First-principles data

Cs2IF [#129] was studied in r2SCAN meta-GGA, where its shear modulus of elasticity equals 5 GPa and its Young's modulus equals 13 GPa.